DFT results

At the r2SCAN+rVV10 level, GaCr3VTe8 (gallium chromium vanadium telluride) (space group No. 160) shows a mean phonon frequency of 137 cm-1, a ΘD from the first moment of the phonon DOS of 262 K, a max. phononic bandgap width of 16 cm-1, a zero-point vibrational energy of 25.4 meV/atom and a specific heat cv at 298 K of 0.239 J/(g K). At the r²SCAN level, GdNbO4 (space group P2/c) shows a first moment of the normalized gadolinium partial phonon density of states of 137 cm-1, a first moment of the normalized niobium partial phonon density of states of 263 cm-1 and a first moment of the normalized oxygen partial phonon density of states of 436 cm-1. According to r2SCAN+U, Cr2UO6 (chromium uranium oxide) (space group No. 162) has a first moment of the normalized chromium partial phonon density of states of 311 cm-1, a first moment of the normalized uranium partial phonon density of states of 162 cm-1 and a first moment of the normalized oxygen partial phonon density of states of 430 cm-1. At the r²SCAN level, Dy(HCO2)3 (space group No. 160) shows a first moment of the normalized dysprosium partial phonon density of states of 129 cm-1, a first moment of the normalized hydrogen partial phonon density of states of 1683 cm-1, a first moment of the normalized carbon partial phonon density of states of 921 cm-1 and a first moment of the normalized oxygen partial phonon density of states of 498 cm-1. According to r²SCAN, MgAlB14 (magnesium aluminum boride) (space group No. 74) has a first moment of the normalized magnesium partial phonon density of states of 179 cm-1, a first moment of the normalized aluminum partial phonon density of states of 326 cm-1 and a first moment of the normalized boron partial phonon density of states of 682 cm-1. According to r2SCAN+U, Ni(NO3)3 (space group Ima2) has a mean phonon frequency of 551 cm-1, a ΘD from the first moment of the phonon DOS of 1057 K, a max. phononic bandgap width of 286 cm-1, a zero-point vibrational energy of 102.5 meV/atom and a specific heat cv at 298 K of 0.812 J/(g K). At the r²SCAN level, MgVO5As (space group No. 19) shows a first moment of the normalized magnesium partial phonon density of states of 293 cm-1, a first moment of the normalized vanadium partial phonon density of states of 288 cm-1, a first moment of the normalized arsenic partial phonon density of states of 330 cm-1 and a first moment of the normalized oxygen partial phonon density of states of 469 cm-1. According to r2SCAN+rVV10, delta-GaSe (space group No. 186) has a first moment of the normalized gallium partial phonon density of states of 174 cm-1 and a first moment of the normalized selenium partial phonon density of states of 153 cm-1. At the r2SCAN+U level, szmikite (MnSO4·H2O) shows a first moment of the normalized manganese partial phonon density of states of 183 cm-1, a first moment of the normalized hydrogen partial phonon density of states of 1689 cm-1, a first moment of the normalized sulfur partial phonon density of states of 684 cm-1 and a first moment of the normalized oxygen partial phonon density of states of 486 cm-1. According to r²SCAN, NaCu3Ru4O12 (space group Im-3) has a first moment of the normalized sodium partial phonon density of states of 158 cm-1, a first moment of the normalized copper partial phonon density of states of 240 cm-1, a first moment of the normalized ruthenium partial phonon density of states of 245 cm-1 and a first moment of the normalized oxygen partial phonon density of states of 445 cm-1. According to r²SCAN, BaC4O4 (space group I4/mcm) has a first moment of the normalized barium partial phonon density of states of 97 cm-1, a first moment of the normalized carbon partial phonon density of states of 913 cm-1 and a first moment of the normalized oxygen partial phonon density of states of 462 cm-1. According to r²SCAN, PbZrO3 (lead zirconium oxide) (space group No. 14) has a first moment of the normalized lead partial phonon density of states of 83 cm-1, a first moment of the normalized zirconium partial phonon density of states of 214 cm-1 and a first moment of the normalized oxygen partial phonon density of states of 378 cm-1.